DFT results

crystal, symmetry, case, theory, result, measured
RbCoFeF7, Pc, -, r2SCAN+U, density 3.90 g cm⁻³; E_compound − E_competing phases 19 meV atom⁻¹, -
CaYb2I6, P42/m, -, DFT (r2SCAN), density 3.64 g cm⁻³; E_compound − E_competing phases 25 meV atom⁻¹; cohesive energy (E_coh) 3.29 eV atom⁻¹, -
ReF4, I4/mmm, -, r2SCAN+rVV10, density 7.29 g cm⁻³; E_compound − E_competing phases 36 meV atom⁻¹; cohesive energy (E_coh) 4.48 eV atom⁻¹, ReF4 (tetragonal): density 7.49 g/cm³ (298 K)
InMgSe2, I-4, -, r2SCAN+rVV10, density 4.11 g cm⁻³; E_compound − E_competing phases 212 meV atom⁻¹; cohesive energy (E_coh) 3.31 eV atom⁻¹, -
Ta4TiSiC4, P3m1, spin polarisation off, DFT (PBE), density 11.66 g cm⁻³; cohesive energy (E_coh) 8.01 eV atom⁻¹; density of states at the Fermi level 0.26 per eV per atom, -
SOF2, Pnma, -, r2SCAN+D4, density 2.27 g cm⁻³; E_compound − E_competing phases 6 meV atom⁻¹, -
AlNi3Ca2, R-3m, -, DFT (r2SCAN), density 4.81 g cm⁻³; cohesive energy (E_coh) 3.86 eV atom⁻¹; density of states at the Fermi level 0.48 per eV per atom, -
CaRbCl3, R-3c, -, r2SCAN+rVV10, density 2.60 g cm⁻³; E_compound − E_competing phases 8 meV atom⁻¹; cohesive energy (E_coh) 4.03 eV atom⁻¹, -